First-principles data

When Ga₂Mn (space group #123) is calculated with DFT-r2SCAN, the maximum local moment m_max is 3.46 Bohr magnetons, the magnetic polarization J is 0.00 T, the spin polarization ratio at the Fermi energy (absolute value) is 0.00 % and the magnetic energy difference ΔE = E_other − EFM (lowest-energy other order) is -6 meV per magnetic atom.

In the lab, Co3(PO4)2 (P21/c) shows a Néel temperature of 31.5 K (magnetic susceptibility). When farringtonite-type Co3(PO4)2 (space group P21/c) (transition: Néel) is calculated with HSE06 fit to orders, Monte Carlo, the Néel temperature TN from a fit to HSE06 energies of magnetic orderings is 21 K.

When Co₃Mn₂Si (space group #164) is calculated with the RPA on formation and cohesion (on r2SCAN's orbitals) (remark: from α-Mn and ferromagnetic hcp Co), the formation energy in the random phase approximation is -0.236 eV/atom.

When AlSr₂SbO₆ (space group #225) is calculated with DFT-HSE06, the computed VBM–CBM gap is 4.13 eV.

When GaMg₂CuS₄ (space group #121) is calculated with DFT-HSE06, the computed VBM–CBM gap is 2.96 eV.

We ran G0W0 with spin-orbit coupling on Ag2HgSnSe2S2 (space group C2) and found that its computed VBM–CBM gap is 0.54 eV.

When the (101̄2) surface of PbPdZr (space group #194) is calculated with DFT-r2SCAN, the surface energy σ is 1.07 J/m^2.

When the (101) surface of AgPtO2 (space group P2/m) is calculated with DFT-r2SCAN, the work function φ is 5.14 eV.

We ran DFT-r2SCAN on the (103) surface of BeZnO₂ (space group #122) and found that its surface energy σ is 1.60 J/m^2.

We ran derived from the RPA on the spins' coupling (on r2SCAN+U's orbitals) on mawbyite (PbFe₂As₂O₁₀H₂) and found that its RPA stabilisation of the most favourable antiparallel state with respect to the ferromagnet is 28 meV per magnetic atom.

When ZrMnSi2 (space group Immm) (u: 7.0, double counting: fixed, bands: r2scan, kelvin: 600) is calculated with r2SCAN+DMFT at 600 K with U = 7 eV and a fixed double counting, the share of the density of states projected onto magnetic ions at the poorer gap edge in dynamical mean-field theory (0 if there is no gap or a wide band sets it) is 0.00 %.

When Cd₂OS (space group #122) is calculated with a photovoltaic cell's simulation (drift-diffusion, with HSE06's gap and AMSET on r2SCAN+U's bands), the PCE under the lamp is 15.695 %, the J–V curve fill factor under lamp irradiation is 70 %, the short-circuit responsivity under the lamp spectrum is 454 mA/W and the open-circuit voltage (VOC) under the lamp is 0.50 V.